Computed values

When a substitutional arsenic impurity at the tellurium site (AsTe) in Ga₂TeSe in #187 (on 1 of 8 sublattice sites) is calculated with PBE+D3(BJ), the substitutional energy is 0.8 eV.